Computed values

compound	case	functional	remark	forward activation barrier from the adsorbed reactant [eV]
dissociation of adsorbed SiH4 into adsorbed SiH3 and H on (CH3)3CN-precovered Mo(110) (2.9 (CH3)3CN per nm²)	slab area 1.75 × 10⁻¹⁴ cm² per cell	r2SCAN+rVV10//rev-vdW-DF2	the same calculation in rev-vdW-DF2 missed its lab check on clean surfaces' barriers; it may split as it lands	0.18